Computed values

compound  method  remark  result
amorphous SiO2 with a Ta3Sc overlayer  r2SCAN  a learned potential made the glass  effective work function 3.623 eV; electrode work function (WF) after interface cleavage 3.133 eV; unrelaxed work of adhesion 3.368 J m⁻²
amorphous HfO2 with a LuTi overlayer  r2SCAN  a learned potential made the glass; this method failed a lab check: effective work function on HfO₂  effective work function 3.299 eV
amorphous Al2O3 with a crystalline V3ScN4 overlayer  r2SCAN  a learned potential made the glass; this method failed its lab check  effective work function 3.757 eV
amorphous Al2O3 with a Tl3Ba overlayer  r2SCAN  a learned potential made the glass; this method failed a lab check: effective work function on HfO₂  effective work function 3.442 eV
amorphous ZrO2 with a CaSi overlayer  r2SCAN  a learned potential made the glass; this method failed a lab check: effective work function on HfO₂  effective work function 3.567 eV
amorphous SiO2 with an AuGa overlayer  r2SCAN  a learned potential made the glass  effective work function 4.344 eV; electrode work function (WF) after interface cleavage 4.547 eV; unrelaxed work of adhesion 0.144 J m⁻²
Ni3Si on amorphous HfO2  r2SCAN  a learned potential made the glass; this method failed a lab check: effective work function on HfO₂  effective work function 4.193 eV
amorphous ZrO2 with a crystalline Al3Ta overlayer, interfacial oxygen 7 nm⁻²  r2SCAN  a learned potential made the glass; this method failed its lab check  effective work function 3.565 eV
crystalline W3Zn on amorphous Al2O3 with 2 O/nm² between them  r2SCAN  a learned potential made the glass; this method failed its lab check  effective work function 4.238 eV
crystalline HfNbN2 on amorphous ZrO2 with 7 O/nm² between them  r2SCAN  a learned potential made the glass; this method failed its lab check  effective work function 4.470 eV
amorphous HfO2 with an IrTc overlayer  r2SCAN  a learned potential made the glass; this method failed a lab check: effective work function on HfO₂  effective work function 4.451 eV
amorphous ZrO2 with a Tc3Mo overlayer  r2SCAN  a learned potential made the glass; this method failed a lab check: effective work function on HfO₂  effective work function 4.148 eV
amorphous HfO2 with a largely disordered Zr3Ru overlayer, interfacial oxygen 7 nm⁻²  r2SCAN  a learned potential made the glass; this method failed its lab check  effective work function 3.487 eV
amorphous HfO2 with an AlSi overlayer  r2SCAN  a learned potential made the glass; this method failed a lab check: effective work function on HfO₂  effective work function 3.392 eV
BaTa on amorphous Al2O3  r2SCAN  a learned potential made the glass; this method failed a lab check: effective work function on HfO₂  effective work function 3.258 eV
amorphous HfSiO4 with a crystalline OsTa overlayer, interfacial oxygen 4.5 nm⁻²  r2SCAN  a learned potential made the glass; this method failed its lab check  effective work function 4.481 eV
amorphous HfSiO4 with a crystalline Zr3AlN4 overlayer, interfacial oxygen 4.5 nm⁻²  r2SCAN  a learned potential made the glass; this method failed its lab check  effective work function 4.140 eV
amorphous HfO2 with a CaTa overlayer  r2SCAN  a learned potential made the glass; this method failed a lab check: effective work function on HfO₂  effective work function 3.320 eV
amorphous HfO2 with a crystalline Mo3ZrN4 overlayer, interfacial oxygen 7 nm⁻²  r2SCAN  a learned potential made the glass; this method failed its lab check  effective work function 4.119 eV
largely disordered TiZr on amorphous ZrO2  r2SCAN  a learned potential made the glass; this method failed its lab check  effective work function 3.758 eV
amorphous Al2O3 with a crystalline HfZrC2 overlayer, interfacial oxygen 4.5 nm⁻²  r2SCAN  a learned potential made the glass; this method failed its lab check  effective work function 3.959 eV
crystalline Ta3TiN4 on amorphous HfO2  r2SCAN  a learned potential made the glass; this method failed its lab check  effective work function 5.234 eV
amorphous HfO2 with a crystalline WAlN2 overlayer, interfacial oxygen 7 nm⁻²  r2SCAN  a learned potential made the glass; this method failed its lab check  effective work function 4.886 eV
amorphous SiO2 with a Nb3Ba overlayer  r2SCAN  a learned potential made the glass  effective work function 2.950 eV; electrode work function (WF) after interface cleavage 2.250 eV; unrelaxed work of adhesion 2.575 J m⁻²
crystalline Ni3Ir on amorphous HfO2 with 2 O/nm² between them  r2SCAN  a learned potential made the glass; this method failed its lab check  effective work function 5.103 eV
amorphous HfSiO4 with a crystalline MoTiN2 overlayer, interfacial oxygen 2 nm⁻²  r2SCAN  a learned potential made the glass; this method failed its lab check  effective work function 4.822 eV
amorphous HfSiO4 with a crystalline Ta overlayer, interfacial oxygen 4.5 nm⁻²  r2SCAN  a learned potential made the glass; this method failed its lab check  effective work function 4.090 eV
amorphous HfO2 with a crystalline Pd3Ru overlayer, interfacial oxygen 2 nm⁻²  r2SCAN  a learned potential made the glass; this method failed its lab check  effective work function 5.233 eV
amorphous Al2O3 with a crystalline AlOs overlayer, interfacial oxygen 7 nm⁻²  r2SCAN  a learned potential made the glass; this method failed its lab check  effective work function 4.620 eV
amorphous ZrO2 with a ZrSi3 overlayer  r2SCAN  a learned potential made the glass; this method failed a lab check: effective work function on HfO₂  effective work function 3.898 eV
amorphous HfO2 with a LuTa overlayer  r2SCAN  a learned potential made the glass; this method failed a lab check: effective work function on HfO₂  effective work function 3.354 eV
amorphous Al2O3 with a crystalline TaC overlayer, interfacial oxygen 4.5 nm⁻²  r2SCAN  a learned potential made the glass; this method failed its lab check  effective work function 6.120 eV